compound  theory  remark  result
MgAl2S4 on SnS2  HSE06 with r2SCAN's spin-orbit shift  -  calculated lower sheet's gap 2.46 eV; calculated upper sheet's gap 3.02 eV
P42/mnm IrO2(100)/Pnma CaZrO3(100) interface  r2SCAN+rVV10  this method failed a lab check: work of separation  work of separation 2.64 J/m²